DFT (r2SCAN) predicts that NbSbO₄ [Cc] has a static dielectric constant of 47.0.
r2SCAN+D4 predicts that NeP₂ [P6₃/mmc] has an electron effective mass of 0.35 m_e.
DFT (PBEsol) predicts that BaLaAgCl₆ [P-6] (remark: without LO-TO splitting) has a highest zone-center phonon of 231 cm-1.
r2SCAN+rVV10 gives Ca₂Cd₂P₂Te [R-3m] a density of 4.74 g/cm³, an energy above competing phases of 8 meV/atom and a cohesive energy of 3.44 eV/atom.
isotropic Eliashberg theory in PBEsol predicts that Y₂B₃C₅ [Amm2] has a superconducting temperature by isotropic Eliashberg theory of 4.0 K.
hybrid DFT (HSE06) gives YCuW₂O₈ [P2/c] a formation energy of -2.29 eV/atom.
DFT (r2SCAN) predicts that Mg2WRe2O12 [P21/c] has a static dielectric constant of 4.7.
DFT-LDA predicts that RbNaTa₂O₆ [R3m] has a formation energy of -2.93 eV/atom.
linear response in PBEsol gives YMg₂ Laves phase an electron-phonon coupling λ of 0.47.
r2SCAN+rVV10 predicts that NaCa₂N [R-3m] has a formation energy of -0.68 eV/atom.
r2SCAN+D4 predicts that Nb₄Te₂O₁₃(TeO₃) [P2₁] has a theoretical band gap of 2.77 eV.
DFT (r2SCAN) gives Rh₄Cd₃Sn [Im-3m] a density of 11.09 g/cm³, an energy above competing phases of 15 meV/atom, a cohesive energy of 3.82 eV/atom and a states at Fermi level of 0.40 per eV per atom.
r2SCAN+D4 predicts that Ga4P3SCl [Pnma] has a formation energy of -0.71 eV/atom.
Boltzmann equation in PET-MAD, on a structure that the potential relaxed and DFT didn't predicts that MgCdC₂O₆ [P-1] (temperature: 300) has a mean lattice thermal conductivity at 300 K by the Boltzmann equation in a learned potential of 3.05 W/(m K), a lattice thermal conductivity in its best direction at 300 K by the Boltzmann equation in a learned potential of 3.33 W/(m K), a lattice thermal conductivity in its worst direction at 300 K by the Boltzmann equation in a learned potential of 2.73 W/(m K), a ratio of the best direction's lattice thermal conductivity to the worst's at 300 K by the Boltzmann equation in a learned potential of 1.22, a mean lattice thermal conductivity with one isotope of each element at 300 K by the Boltzmann equation in a learned potential of 3.08 W/(m K) and a mean width of the phonons, as a share of their frequency, at 300 K by the Boltzmann equation in a learned potential of 2.1 %.
DFT (r2SCAN) predicts that LaZnAsO [R-3m] has a volume of 19.5 Å³/atom.
DFT (r2SCAN) predicts that Pb₂CuIn₃S₇ [Cm] has a density of 5.97 g/cm³, an energy above competing phases of 49 meV/atom and a cohesive energy of 3.53 eV/atom.
DFT (r2SCAN) gives LiAlH4 [I-4] a static dielectric constant of 3.6.
hybrid DFT (HSE06) predicts that NaAlO₂ [Pna2₁] has a theoretical band gap of 5.68 eV.
DFT (PBEsol) gives SrMgTl₂ [Fm-3m] a density of 7.88 g/cm³ and a states at Fermi level of 0.28 per eV per atom.
DFT (r2SCAN) predicts that Zr₄Ni₄Pb₃Bi [P-43m] has a volume of 19.9 Å³/atom.
LDA against the same mixture gives HfGeSi [Cmcm] (compare: mixture) an energy in LDA above the mixture of its competing phases of -15 meV per atom.
DFT (r2SCAN) gives NaTaWO₆ [R3] a formation energy of -2.62 eV/atom.
HSE06+D3 predicts that LiSi₂P₃ [Imm2] has a theoretical band gap of 0.71 eV.
PBEsol, with HSE06's band energies gives CaMg₂Sb₂ [P-3m1] (carriers: electrons) an acoustic phonons' share of the electrons' resistance, to the nearest 5% of 10 % and an electrons' density-of-states mass on HSE06's bands of 0.99 mₑ.
r2SCAN+rVV10 gives Ac₂NiPo₆ [Amm2] a formation energy of -0.86 eV/atom.
r2SCAN+rVV10 predicts that KCoC₄O₄ [R3] has a density of 1.76 g/cm³, an energy above competing phases of 342 meV/atom and a cohesive energy of 5.66 eV/atom.
r2SCAN+rVV10 predicts that CaNH [R3m] has a density of 2.74 g/cm³, an energy above competing phases of 35 meV/atom and a cohesive energy of 4.06 eV/atom.
DFT (r2SCAN) predicts that CsCu₄P₂ [Cmmm] has a density of 5.51 g/cm³, a cohesive energy of 3.53 eV/atom and a states at Fermi level of 0.316 per eV per atom.
r2SCAN+rVV10 gives Cs₄BeN₂ [R-3m] (nonmagnetic calculation) a volume of 27.5 Å³/atom.
DFT (r2SCAN) gives HfAuAl [P-62m] an energy above competing phases of -32 meV/atom and a states at Fermi level of 0.28 per eV per atom.
Boltzmann equation in PET-MAD, on a structure that the potential relaxed and DFT didn't predicts that LiCdInF₆ [P-31c] (temperature: 300) has a mean lattice thermal conductivity at 300 K by the Boltzmann equation in a learned potential of 3.06 W/(m K), a lattice thermal conductivity in its best direction at 300 K by the Boltzmann equation in a learned potential of 3.32 W/(m K), a lattice thermal conductivity in its worst direction at 300 K by the Boltzmann equation in a learned potential of 2.92 W/(m K), a ratio of the best direction's lattice thermal conductivity to the worst's at 300 K by the Boltzmann equation in a learned potential of 1.14, a mean lattice thermal conductivity with one isotope of each element at 300 K by the Boltzmann equation in a learned potential of 3.07 W/(m K) and a mean width of the phonons, as a share of their frequency, at 300 K by the Boltzmann equation in a learned potential of 5.2 %.
DFT (r2SCAN) predicts that KBeSb [P-6m2] has a formation energy of -0.36 eV/atom.